Computed values

At the r²SCAN level, TiNbCu4 (Immm, orthorhombic) shows an interband ε2 at 0.5 eV of 28, an interband ε2 at 0.75 eV of 21, an interband ε2 at 1 eV of 21, an interband ε2 at 1.25 eV of 32, an interband ε2 at 1.5 eV of 44 and an interband ε2 at 2 eV of 42.
According to r²SCAN, MgNi5P (P4/mmm) has an interband ε2 at 3 eV of 11 and an interband ε2 at 5 eV of 6.3.
According to r²SCAN, Y2Pt4In3Sn (P-4m2, tetragonal) has an interband ε2 at 3 eV of 11 and an interband ε2 at 5 eV of 7.2.
At the r²SCAN level, La2YMgCo (P4/mmm, tetragonal) shows an interband ε2 at 3 eV of 10 and an interband ε2 at 5 eV of 4.4.